First-principles data

| Crystal | Symmetry | System | Method | Remark | Result |
|---|---|---|---|---|---|
| HfNbF6 | P4/mmm, no. 123 | ordering with P4/mmm symmetry, 33% of pairs unlike | LDA | - | density of states within about 0.4 eV of the Fermi energy 0.670 states/eV per atom |
| TaNb2Co8Al | R3m, no. 160 | without spin polarization | LDA | - | density of states within about 0.4 eV of the Fermi energy 1.327 states/eV per atom; total energy with respect to the ferromagnetically initialised solution 0.00 meV per Co atom |
| Ag2CuNTe4 | P-42_1m, no. 113 | - | HSE06 | - | density of states within about 0.4 eV of the Fermi energy 0.263 states/eV per atom |
| ordered SrNiSn0.5Si1.5 | Cm, no. 8 | uniaxial strain ε = +0.75% along [100] | PBEsol | - | density of states within about 0.4 eV of the Fermi energy 0.453 states/eV per atom; elastic strain energy 0.326 meV/atom; longitudinal stress in uniaxial tension (+) or compression (−) 0.694 GPa |
| NbSeS | P-3m1 | P-3m1 order with 25% unlike pairs | LDA | - | density of states within about 0.4 eV of the Fermi energy 0.554 states/eV per atom |
| NbCo6Ti5 | Cmmm | - | mBEEF | doubtful: the average over energy may be far from the value at the Fermi level itself, and can even change the other way | density of states within about 0.4 eV of the Fermi energy 0.666 states/eV per atom |
| Ti2Te | C2/m | - | PBEsol | - | density of states within about 0.4 eV of the Fermi energy 0.981 states/eV per atom |
| In3AsSb2 | P-3m1 | +0.8% uniaxial strain along [0001] | BLYP | - | density of states within about 0.4 eV of the Fermi energy 0.547 states/eV per atom |
| La4IrO7 | C2/m, no. 12 | at 4 GPa | vdW-DF-cx | - | density of states within about 0.4 eV of the Fermi energy 0.245 states/eV per atom |
| Ba4AgAu2Bi | R3m, no. 160 | ordering with R3m symmetry, 75% of pairs unlike | HSE12s | - | density of states within about 0.4 eV of the Fermi energy 0.534 states/eV per atom |
| Pt3Ir2Al | Cmmm | - | optB88-vdW | - | density of states within about 0.4 eV of the Fermi energy 1.067 states/eV per atom |
| WMo2TiSe8 | P3m1, no. 156 | uniaxial strain ε = +2.4% along [11-20] | r²SCAN+D3(BJ) | - | density of states within about 0.4 eV of the Fermi energy 0.151 states/eV per atom; elastic strain energy 5.565 meV/atom; longitudinal stress in uniaxial tension (+) or compression (−) 3.492 GPa |
| Mn5Al6 | Immm | - | r²SCAN | - | density of states within about 0.4 eV of the Fermi energy 0.463 states/eV per atom; spin polarization around the Fermi energy -32.65 %; G_VRH 76.05 GPa; Hill-averaged Young's modulus 182.0 GPa; largest single-site spin moment (m_max) 3.156 μB; Poisson's ratio (Voigt–Reuss–Hill average) 0.197 |
| Ru2BC3 | Fmm2, no. 42 | - | PBEsol | - | density of states within about 0.4 eV of the Fermi energy 0.556 states/eV per atom; G_VRH 130.4 GPa; Hill-averaged Young's modulus 340.1 GPa; Poisson's ratio (Voigt–Reuss–Hill average) 0.304; isotropic aggregate V_P 7.643 km s⁻¹; polycrystalline transverse sound velocity 4.053 km s⁻¹ |
| Ga3Se3S | R-3m | - | SCAN | - | density of states within about 0.4 eV of the Fermi energy 0.264 states/eV per atom |
| Ga2SbNAs2 | P3m1, no. 156 | at the lattice parameters of Ga2AlNAs2 | PBEsol | - | density of states within about 0.4 eV of the Fermi energy 0.373 states/eV per atom |